Calculated properties

MgTiO₃ (magnesium titanium trioxide) in No. 12, neutral Ti vacancy defect (Vac(Ti)), 30 atoms per supercell | GGA-PBEsol | net spin magnetisation per cell 3.913 μB | maximum site-projected spin moment 0.958 μB
ordered InSe₀.₅S₀.₅, P dopant on a Se site (P(Se)) in a sheet, sublattice concentration 1/9 | r²SCAN | net spin magnetisation per cell 1 μB | maximum site-projected spin moment 0.326 μB
CaAl2Si2-type Cd₂BaAs₂ in No. 164, Al dopant on a Cd site (Al(Cd)), 8.33% Al-doped | GGA-PBE (remark: doubtful) | net spin magnetisation per cell 0.406 μB | maximum site-projected spin moment 0.018 μB
H₂ZnSiO₄ in No. 6, Al dopant on a Si site (Al(Si)), sublattice concentration 1/4 | GGA-PBEsol (remark: doubtful: the moment doesn't fit the electron count, so bands are partly filled on this k-mesh) | net spin magnetisation per cell 0.640 μB | maximum site-projected spin moment 0.079 μB
BN (boron nitride), Si dopant on a N site (Si(N)) in a sheet, sublattice concentration 1/16 | r²SCAN | net spin magnetisation per cell 1 μB | maximum site-projected spin moment 0.276 μB
CoFeC₂O₆ in No. 148, Ga dopant on a Co site (Ga(Co)), sublattice concentration 1/4 | DFT-LDA | net spin magnetisation per cell 24 μB | maximum site-projected spin moment 3.538 μB
Ga3P2As in P3m1, Fe substituting for Ga (next to 4 P), 1 in 12 | MS2 | net spin magnetisation per cell 1 μB | maximum site-projected spin moment 1.077 μB
hexagonal GeSb4Te7 in P-3m1, Ti substituting for Sb (site 1 of 2), 25% Ti | DFT-LDA | net spin magnetisation per cell 1 μB | maximum site-projected spin moment 0.836 μB
LiH₂N in No. 70, Si dopant on a N site (Si(N)), 12.5% Si-doped | GGA-PBEsol | net spin magnetisation per cell 1 μB | maximum site-projected spin moment 0.234 μB
PdPtSe₂S₂ in No. 2, Br dopant on a Se site (Br(Se)) (next to 2 Pt and 1 Se), 12.5% Br-doped | WC | net spin magnetisation per cell 0.926 μB | maximum site-projected spin moment 0.479 μB
CrSiTe₃ (chromium silicon tritelluride) in No. 148, P dopant on a Te site (P(Te)), sublattice concentration 1/18 | rev-vdW-DF2+U (remark: doubtful: the moment doesn't fit the electron count, so bands are partly filled on this k-mesh) | net spin magnetisation per cell 17.31 μB | maximum site-projected spin moment 3.548 μB
InGaZnO4 in R3m, neutral In vacancy, 28-atom cell | r²SCAN | net spin magnetisation per cell 3 μB | maximum site-projected spin moment 0.478 μB
ordered In₀.₂₅Ga₀.₇₅S in No. 156, As dopant on a S site (As(S)) (site 2 of 4), sublattice concentration 1/16 | HSE06+D3(BJ) (remark: doubtful) | net spin magnetisation per cell 0.000 μB | maximum site-projected spin moment 0.000 μB
MnSb₂F₁₂, Sn dopant on a Sb site (Sn(Sb)) in a sheet, 25% Sn-doped | r²SCAN | net spin magnetisation per cell 9 μB | maximum site-projected spin moment 4.064 μB
GeSi2N4 in Pm, Al substituting for Ge (site 1 of 2), 1 in 4 | DFT-LDA (remark: doubtful) | net spin magnetisation per cell 0.000 μB | maximum site-projected spin moment 0.000 μB
pyrophanite (manganese metatitanate) in No. 148, neutral antisite Mn on the Ti sublattice (Mn(Ti)), 40 atoms per supercell | DFT-LDA | net spin magnetisation per cell 3 μB | maximum site-projected spin moment 4.598 μB
beta-quartz beryllium difluoride, Sb dopant on a Be site (Sb(Be)), sublattice concentration 1/9 | GGA-PBE | net spin magnetisation per cell 1 μB | maximum site-projected spin moment 0.386 μB
Na₃Sb (trisodium antimonide) in No. 63, neutral Sb vacancy defect (Vac(Sb)), -1.2% biaxial strain in the (112̄0) plane, 32-atom supercell | PBE0 (remark: doubtful) | net spin magnetisation per cell 1 μB
loellingite iron diarsenide, Rh dopant on a Fe site (Rh(Fe)), sublattice concentration 1/8 | GGA-PBEsol (remark: doubtful: the moment doesn't fit the electron count, so bands are partly filled on this k-mesh) | net spin magnetisation per cell 0.854 μB | maximum site-projected spin moment 0.291 μB
AlGaIn₅N₇ in No. 8, Si dopant on a N site (Si(N)) (site 2 of 7), sublattice concentration 1/21 | optB88-vdW (remark: doubtful: the moment doesn't fit the electron count, so bands are partly filled on this k-mesh) | net spin magnetisation per cell 0.625 μB | maximum site-projected spin moment 0.210 μB
rhombohedral ferric fluoride, neutral Li at an interstitial site (Liᵢ), +1.5% biaxial strain in the (0001) plane, 32-atom supercell | r²SCAN (remark: doubtful) | net spin magnetisation per cell 0.047 μB | maximum site-projected spin moment 3.987 μB
anatase titanium(IV) oxide, neutral O vacancy defect (Vac(O)), 30 atoms per supercell | GGA-PBEsol (remark: doubtful: the moment doesn't fit the electron count, so bands are partly filled on this k-mesh) | net spin magnetisation per cell 0.883 μB | maximum site-projected spin moment 0.083 μB
Bi2SO5 in Aem2, Sn substituting for Bi (8-fold site), 1 in 8 | PBEsol+D3 | net spin magnetisation per cell 1 μB | maximum site-projected spin moment 0.417 μB
MoW₂S₃Se₃, P dopant on a Se site (P(Se)) (site 3 of 3) in a sheet, 16.7% P-doped | r²SCAN (remark: doubtful: the moment doesn't fit the electron count, so bands are partly filled on this k-mesh) | net spin magnetisation per cell 0.557 μB | maximum site-projected spin moment 0.080 μB